When VCrRb2F6 (P4/mmm) is calculated with r²SCAN+U, the volume is 14.8 Å³ per atom. When ReMoCl7 (Cmc2_1) is calculated with r²SCAN+U+rVV10, the largest atomic moment is 1.88 μB and the magnetisation is 0.00 T.